{"formula": "near-interface hydrogen interstitial in HfO2/SiO2/strained Si0.75Ge0.25(001) (lattice-matched in plane to Si)", "case": "0.7 Å into the amorphous SiO2 from interface 4, the lower (001) face of Si0.75Ge0.25 against SiO2, bonded to 1 O at charge +1, bonded to 1 Si at charge -1", "xc": "HISS", "remark": "one site in one model; one charge is only metastable; the defect moves or rebonds away from this site; its depth differs with its charge; the same calculation in HSE06 missed its lab check", "E(+1/0) − EV, with EV of Si0.75Ge0.25 [eV]": 1.40}
{"formula": "interstitial H at the interface between SiO2 and Si0.75Ge0.25(001) strained to the Si lattice", "case": "2.0 Å inside a-SiO2 from interface 2, coordinated by 1 O (q = +1) or 1 H (q = -1)", "xc": "HISS", "remark": "one site in one model; a metastable level in HSE06; the defect moves or rebonds away from this site; its depth differs with its charge; the same calculation in HSE06 missed its lab check", "E(0/-1) − EV, with EV of Si0.75Ge0.25 [eV]": 0.90}